Calculated properties

crystal	space group	functional	result
HfZrTiNi3PdAs4	Pm	r²SCAN	bulk resistivity times mean free path along the axis where the product is largest 333 ×10⁻¹⁶ Ω m²
RbGa3Br8	C2/m	r2SCAN+rVV10	Ga–Br nearest-neighbor distance 2.32 Å; Rb–Br nearest-neighbor distance 3.44 Å
PdCo2Se4	Fd-3m	r²SCAN	EFG tensor eigenvalue V_zz for Co -1.11 ×10²¹ V/m²; η_Q(Co) 0.00; magnitude of the Co quadrupole coupling constant 11.2 MHz; highest-frequency Co NQR line 2.41 MHz; EFG tensor eigenvalue V_zz for Pd 0.00 ×10²¹ V/m²; EFG tensor eigenvalue V_zz for Se 6.69 ×10²¹ V/m²
Au6Sr2Ba	P6/mmm	r²SCAN	number of 5p electrons per barium atom in filled states 6.0; normalized first moment of the occupied Ba 5p projected density of states about E_F -13.80 eV; number of 5d electrons per gold atom in filled states 9.8; normalized first moment of the occupied Au 5d projected density of states about E_F -4.44 eV
EuMgGa3	I-4m2	r²SCAN	avg. Bader vol. (Eu) 21.3 Å3; avg. Bader vol. (Mg) 6.9 Å3; avg. Bader vol. (Ga) 25.6 Å3
Pt3HfY2Si4	P-4m2	r²SCAN	ε″ (interband, 0.5 eV) 38; ε″ (interband, 0.75 eV) 30; ε″ (interband, 1 eV) 27; ε″ (interband, 1.25 eV) 21; ε″ (interband, 1.5 eV) 24; ε″ (interband, 2 eV) 19
CaFe3Ti4O12	Im-3	r2SCAN+U shifted to the HSE06 gap	optical absorption coefficient for vertical transitions at a wavelength of 589 nm 0.0064 per μm; ideal solar conversion efficiency of a 0.5 micron thick PV cell without phonon-assisted absorption 13.7 %
Mg2Se3O8	C2/c	r²SCAN	electron band mass 1.40 m₀
Ti4NbAl3	P4/mmm	r²SCAN	R at λ = 450 nm 55 %; R at λ = 550 nm 59 %; R at λ = 633 nm 60 %; R at λ = 650 nm 59 %
Rh5FeTi4	P4/mmm	r²SCAN	Ti-3d N(E_F) per eV per Ti atom 1.03; Fe-3d N(E_F) per eV per Fe atom 0.65; Rh-4d N(E_F) per eV per Rh atom 0.57
NpMnCsS3	P21/m	r2SCAN+rVV10	spacing between the uppermost valence band and the next one of like spin 0.41 eV
BiEuCs	P4/nmm	r2SCAN+rVV10	band center ε_6s − E_VBM of occupied Bi states -10.19 eV; number of 6p electrons per bismuth atom in filled states 4.1; band center ε_6p − E_VBM of occupied Bi states -1.61 eV
Sc4Pt2CuZn	R-3m	r²SCAN	CIE L* 65; colour parameter a* 13; CIE 1976 b* coordinate 12; C* (CIELAB color) 18
MnCe3Li3Se8	R-3m	r²SCAN	E_form -1.64 eV atom⁻¹
GaCuBaP2	C2/m	r2SCAN + spin-orbit coupling	spin splitting of the valence band 0.00 meV; valence-band spin-splitting coefficient α 0.00 eV Å; conduction-band spin splitting Δ_c 0.00 meV; CB spin-splitting coefficient α 0.00 eV Å
TaLi6RbO6	R-3m	r²SCAN	magnitude of the Li quadrupole coupling constant 0.229 MHz; highest-frequency Li NQR line 0.116 MHz; EFG tensor eigenvalue V_zz for Ta 13.1 ×10²¹ V/m²; η_Q(Ta) 0.00; magnitude of the Ta quadrupole coupling constant 1006 MHz; highest-frequency Ta NQR line 216 MHz
CoZrP	P63/mmc	r²SCAN	EFG tensor eigenvalue V_zz for Zr -0.34 ×10²¹ V/m²; η_Q(Zr) 0.00; magnitude of the Zr quadrupole coupling constant 1.46 MHz; highest-frequency Zr NQR line 0.438 MHz; EFG tensor eigenvalue V_zz for Co 2.62 ×10²¹ V/m²; η_Q(Co) 0.00
Y10Ge3As3	P-62m	r²SCAN	number of 4d electrons per yttrium atom in filled states 2.1; normalized first moment of the occupied Y 4d projected density of states about E_F -2.07 eV; number of 4s electrons per germanium atom in filled states 1.4; normalized first moment of the occupied Ge 4s projected density of states about E_F -8.59 eV; number of 4p electrons per germanium atom in filled states 3.2; normalized first moment of the occupied Ge 4p projected density of states about E_F -2.29 eV
Cs2RbLaF6	P21/c	r²SCAN	C44 8.9 GPa; C55 7.4 GPa; C66 12.1 GPa; C15 0.3 GPa; C25 -1.4 GPa; C35 2.1 GPa
In5AgSc6	Cmmm	r²SCAN	cell volume per atom 21.9 Å^3/atom
CrMo5	Cmmm	r²SCAN	mean Bader effective charge Q_B of Mo -0.05 e; mean Bader effective charge Q_B of Cr 0.25 e
RuCuLi2F8	Cmmm	r2SCAN shifted to the HSE06 gap	energy at which direct absorption first reaches 1 per micrometre 2.95 eV; calculated absorption threshold measured from the band-gap energy 0.17 eV; energy at which direct absorption first reaches 10 per micrometre 3.48 eV; optical absorption coefficient for vertical transitions at a wavelength of 589 nm 0.00 per μm; ideal solar conversion efficiency of a 0.5 micron thick PV cell without phonon-assisted absorption 3.4 %
Ir3Ca3Si8	F-43m	r²SCAN	avg. Bader vol. (Ca) 13.3 Å3; avg. Bader vol. (Ir) 23.5 Å3; avg. Bader vol. (Si) 16.7 Å3
Ba2MnO4	Pnma	r2SCAN+U	electron band mass 2.60 m₀
Cu5NiLa2	Cmcm	r²SCAN	unscreened intraband plasma energy 3.38 eV; minimum unscreened plasma energy over polarizations 2.22 eV; energy of the lowest plasmon mode 11.92 eV; plasmonic quality factor −ε_1/ε_2 at 633 nm 0.38; solar-weighted absorptance of an optically thick sample 36 %; daylight transmittance of a 10 nm film 27 %
Ga10ZnLa2	I4/mmm	r²SCAN	EFG tensor eigenvalue V_zz for La 0.62 ×10²¹ V/m²; η_Q(La) 0.00; magnitude of the La quadrupole coupling constant 3.11 MHz; highest-frequency La NQR line 0.667 MHz; EFG tensor eigenvalue V_zz for Zn -0.40 ×10²¹ V/m²; η_Q(Zn) 0.00
PtMgTeO6	P-31c	r²SCAN	band-gap shift per unit pressure 11.0 meV/GPa; calculated V(dE_g/dV) -1.34 eV; calculated hydrostatic deformation potential of the lowest direct gap (dE/d ln V) -1.38 eV; incompressibility K 123 GPa
VMgSrF6	P-31c	r2SCAN + spin-orbit coupling	magnetocrystalline anisotropy energy per unit volume 0.028 MJ/m³; MAE 0.023 meV per magnetic atom; magnetic polarization J (spin only) 0.27 T
RhZnIn2	P63/mmc	r²SCAN	rigidity modulus 45.3 GPa; Young's modulus (Y) 120 GPa; transverse contraction ratio 0.32; crystal density 9.04 g/cc; incompressibility K 114 GPa; Ranganathan–Ostoja-Starzewski anisotropy index 0.35
InAuS2	P21	HSE	calculated electronic band gap 1.61 eV
Ca2PdZn4Ge3	P-4m2	r²SCAN	ε″ (interband, 3 eV) 20; ε″ (interband, 5 eV) 7.9
CsFe4HC13O13	Cc	r2SCAN+rVV10	C44 6.0 GPa; C55 9.8 GPa; C66 1.9 GPa; C15 0.2 GPa; C25 -0.6 GPa; C35 1.2 GPa